Calculated properties

Formula	System	Functional	Remark	Electron affinity [eV]
As2 S3	two-dimensional structure, +2% uniaxial strain in its plane, at right angles to a shortest lattice vector	SCAN	-	3.86
BiSbS3	sheet, +1.5% uniaxial strain in its plane, at right angles to a shortest lattice vector, other dimensions held	DFT (r2SCAN)	doubtful	5.27
tungsten molybdenum rhenium sulfide (WMo<sub>2</sub>Re<sub>2</sub>S<sub>10</sub>)	two-dimensional structure, +3.6% biaxial strain in its plane	DFT-PBE	-	4.53
Sb2 Sn1 Te4	two-dimensional structure	DFT-PBE	-	4.31
Br1 O3	two-dimensional structure	DFT-PBEsol	-	7.19
Bi1 Sb1 Se3	two-dimensional structure, +1% uniaxial strain along a shortest lattice vector	HSE06@PBE	doubtful	4.93
lead chloride (PbCl<sub>2</sub>)	two-dimensional structure, +4.5% biaxial strain in its plane	DFT-PBE	-	4.45
tantalum rhenium sulfide (TaReS<sub>4</sub>)	two-dimensional structure	DFT-PBEsol	-	4.37
ordered GeSe<sub>0.5</sub>Te<sub>0.5</sub>	two-dimensional structure, +3% biaxial strain in its plane	r2SCAN+rVV10	-	3.77
ZrHf2S6	sheet	DFT-PBEsol	-	5.28
Ge2S3Se	sheet	LAK	doubtful	5.52
Bi2 Ga2 S3 Se1 Te2	two-dimensional structure	DFT-PBE	doubtful	4.91